Calculated properties

crystal  symmetry  case  method  remark  result
Mg$_2$V$_4$CN  P$\bar{3}$m1  -  SCAN  -  electronic DOS in a window of about ±0.2 eV centered on the Fermi energy 0.580 states/eV per atom
HfPd$_2$Cu  I4/mmm  -  HISS  -  electronic DOS in a window of about ±0.2 eV centered on the Fermi energy 0.307 states/eV per atom; Fermi-surface average of v$_F$ 6.681 10⁵ m/s
Pd$_5$Ag$_3$  Cmmm  -  r²SCAN  -  electronic DOS in a window of about ±0.2 eV centered on the Fermi energy 0.740 states/eV per atom
Ba$_2$SrRuO$_6$  R$\bar{3}$  -  PBEsol+SOC  not the ground state  electronic DOS in a window of about ±0.2 eV centered on the Fermi energy 0.552 states/eV per atom; highest spin moment of any atom 1.215 Bohr magnetons; largest magnitude of the atomic orbital moment μ$_L$ 0.083 Bohr magnetons
MoAl2  P2/m  on the lattice of TiAl2  HSE03  -  electronic DOS in a window of about ±0.2 eV centered on the Fermi energy 0.612 states/eV per atom
IrB  P63/mmc  -  HSEsol  -  electronic DOS in a window of about ±0.2 eV centered on the Fermi energy 0.112 states/eV per atom
Mg$_2$MoPt$_3$  P4/mmm  -  HSE06  -  electronic DOS in a window of about ±0.2 eV centered on the Fermi energy 0.316 states/eV per atom
MnTlSn  I4mm  -  HSE06  doubtful: it relaxed to a cell whose proportions differ from the given one's by over 8%  electronic DOS in a window of about ±0.2 eV centered on the Fermi energy 0.478 states/eV per atom; spin polarisation of the electronic states near the Fermi level -11.40 %; elastic tensor component C$_{11}$ 62.03 GPa; elastic tensor component C$_{12}$ 27.25 GPa; elastic tensor component C$_{13}$ 33.24 GPa; elastic tensor component C$_{33}$ 36.34 GPa